{"compound": "Ca2InRuO6", "space_group": "P21/c", "method": "DFT (r2SCAN)", "computed band gap [eV]": 1.2}
{"compound": "Ba3SnBr2", "space_group": "Immm, #71", "method": "hybrid DFT (HSE06)", "computed band gap [eV]": 0.0}